Calculated properties

compound	symmetry	system	method	remark	binding energy to the dislocation in charge state +1 (positive = attractive) [eV]	binding energy to the dislocation in charge state -1 (positive = attractive) [eV]
Si	Fd-3m	F on an interstitial site at the Shockley partial with a 90° angle between Burgers vector and dislocation line, Burgers vector 1/6⟨112⟩, line along ⟨110⟩, glide plane (111), core structure: glide set, with the double-period reconstruction, one defect per 15.4 Å of line	DFT-r2SCAN	this method missed its lab check	0.85	1.12